Computed values

According to phonons at Γ and the response to a field (r2SCAN), stannite ZnCu2SiTe4 (temperature: 600, bands: hse06, carriers: electrons, doping: 19) has a static permittivity, as AMSET was given it of 12.9 and a polar phonon's effective energy of 24 meV.